{"compound": "Rb3AuO", "space_group": "P63/mmc", "method": "r²SCAN+rVV10 shifted to the HSE06 gap", "ordinary index no at 589 nm (E ⊥ c)": 2.45, "refractive index nc at 589 nm": 2.74}
{"compound": "Pd7Y3Ge4", "space_group": "C2/m, no. 12", "method": "r²SCAN", "bulk modulus B [GPa]": 129}
{"compound": "Bi10Ca2O17", "space_group": "Cm, no. 8", "method": "r²SCAN+rVV10", "valence-band density-of-states effective mass [m0]": 13, "valence band effective density of states Nv at 300 K [cm^-3]": 1.2e+21, "valence-band separation Ev1 − Ev2 [eV]": 0.00}
{"compound": "VAuTe4", "space_group": "P2/m, no. 10", "method": "r²SCAN+rVV10", "N(EF) including spin-orbit coupling [per eV per atom]": 0.43}
{"compound": "AcCeRb2Se4", "space_group": "P2/m, no. 10", "method": "r²SCAN+rVV10", "rubidium 4p occupation number per atom": 6.0, "mean energy of the filled rubidium 4p states measured from the valence band edge [eV]": -11.48, "cerium 5d occupation number per atom": 1.7, "cerium 4f occupation number per atom": 1.2, "mean energy of the filled cerium 4f states measured from the valence band edge [eV]": -0.20, "actinium 6d occupation number per atom": 1.8}
{"compound": "Ir2NbTa", "space_group": "P4/mmm, no. 123", "system": "iridium-193 Mössbauer spectra", "method": "r²SCAN", "Ir IS vs. Ir metal [mm/s]": 1.00}
{"compound": "PaHICl", "space_group": "R3m, no. 160", "method": "r²SCAN+rVV10", "μ_0M_s [T]": 0.24, "spin polarization P at the Fermi energy [%]": 100}
{"compound": "In3Pd12Sb", "space_group": "P4/mmm, no. 123", "method": "r²SCAN", "palladium 4d occupation number per atom": 9.4, "centre of gravity of the occupied Pd 4d states with respect to the Fermi energy [eV]": -2.54, "indium 5s occupation number per atom": 1.1, "centre of gravity of the occupied In 5s states with respect to the Fermi energy [eV]": -5.89, "indium 5p occupation number per atom": 1.9, "centre of gravity of the occupied In 5p states with respect to the Fermi energy [eV]": -3.60}
{"compound": "V2AgF11", "space_group": "I4/mcm, no. 140", "method": "r²SCAN shifted to the HSE06 gap", "lowest photon energy with direct absorption coefficient α_dir ≥ 1 μm⁻¹ [eV]": 2.86, "calculated onset–gap separation (E_onset − E_gap) [eV]": 0.05, "lowest photon energy with direct absorption coefficient α_dir ≥ 10 μm⁻¹ [eV]": 2.95, "direct-transition absorption coefficient α(589 nm) [per μm]": 0.00, "η_max of an ideal 0.5 μm thick solar cell (direct transitions only) [%]": 5.6}
{"compound": "ZnCaOSe", "space_group": "Pca21, no. 29", "method": "r²SCAN shifted to the HSE06 gap", "refractive index na at 589 nm": 2.28, "refractive index along the b axis at 589 nm": 2.23, "refractive index nc at 589 nm": 2.34}
{"compound": "Sc6Sb3As2Se", "space_group": "C2/m, no. 12", "method": "r²SCAN", "ħω_p (intraband, unscreened) [eV]": 3.20, "unscreened plasma energy (minimum over polarisation directions) [eV]": 3.02, "lowest plasmon energy [eV]": 16.65, "solar absorptance αs (opaque) [%]": 59, "T_lum (film thickness 10 nm) [%]": 35, "width of the hyperbolic region [eV]": 0.00}
{"compound": "Ba2MnS3F2", "space_group": "Pnma", "method": "r²SCAN", "average net Bader charge per Ba atom [e]": 1.62, "average net Bader charge per Mn atom [e]": 1.25, "average net Bader charge per S atom [e]": -0.93, "average net Bader charge per F atom [e]": -0.85}
{"compound": "Tl2Pt3", "space_group": "P63/mmc, no. 194", "method": "r²SCAN", "resistivity–mean free path product along the worst axis [×10⁻¹⁶ Ω m²]": 96.0}
{"compound": "PrPtGa", "space_group": "Pnma", "method": "r²SCAN", "praseodymium 5d occupation number per atom": 2.2, "centre of gravity of the occupied Pr 5d states with respect to the Fermi energy [eV]": -2.67, "platinum 5d occupation number per atom": 8.9, "centre of gravity of the occupied Pt 5d states with respect to the Fermi energy [eV]": -3.50, "gallium 4s occupation number per atom": 1.2, "centre of gravity of the occupied Ga 4s states with respect to the Fermi energy [eV]": -6.58}
{"compound": "K3SbS4", "space_group": "Cmc21", "method": "r²SCAN+rVV10", "average net Bader charge per K atom [e]": 0.82, "average net Bader charge per Sb atom [e]": 1.63, "average net Bader charge per S atom [e]": -1.02}
{"compound": "Zn4Ba", "space_group": "I4/mmm, no. 139", "method": "r²SCAN", "L*": 85, "colour parameter a*": -4, "CIE b*": 5, "chroma (C*ab)": 6}
{"compound": "C16H20Cl2CuN4O10", "space_group": "P-1, no. 2", "method": "r²SCAN+rVV10", "E_hull [meV per atom]": 500, "cohesive energy per atom [eV per atom]": 4.44, "density ρ [g cm⁻³]": 1.90}
{"compound": "BiTlLiRb", "space_group": "R3m, no. 160", "method": "r²SCAN+rVV10", "average QTAIM atomic volume of Rb [Å³]": 32.7, "average QTAIM atomic volume of Li [Å³]": 4.4, "average QTAIM atomic volume of Tl [Å³]": 42.5, "average QTAIM atomic volume of Bi [Å³]": 57.8}
{"compound": "ZnAg2GeTe4", "space_group": "I-4, no. 82", "method": "r²SCAN+rVV10", "silver 4d occupation number per atom": 9.9, "mean energy of the filled silver 4d states measured from the valence band edge [eV]": -4.07, "zinc 3d occupation number per atom": 10, "mean energy of the filled zinc 3d states measured from the valence band edge [eV]": -7.28, "germanium 4s occupation number per atom": 1.4, "mean energy of the filled germanium 4s states measured from the valence band edge [eV]": -9.70}
{"compound": "G-phase Al16Ni7Ti6", "method": "r²SCAN", "ε1 at 633 nm": 3.7, "absorptive part ε2 of the complex permittivity for 633 nm light": 26}
{"compound": "AgPt3Pd2", "space_group": "P-3m1, no. 164", "method": "r²SCAN", "net magnetization [μ_B/atom]": 0.23}
{"compound": "CaNiC2O6", "space_group": "R-3, no. 148", "method": "r²SCAN+U shifted to the HSE06 gap", "n(0)": 1.71, "clamped-ion dielectric permittivity ε(∞)": 2.94, "refractive index at a wavelength of 589 nm": 1.73, "Δn (long-wavelength limit)": 0.193, "birefringence at 589 nm": 0.204, "V-number": 54}
{"compound": "Y4CaSe5", "space_group": "R-3m, no. 166", "method": "r²SCAN", "ε1 at 633 nm": -4.2, "absorptive part ε2 of the complex permittivity for 633 nm light": 2.1}
{"compound": "CuAg2BrCl2", "space_group": "Cmc21, no. 36", "method": "r²SCAN+rVV10", "formation energy from the elements [eV per atom]": -0.54}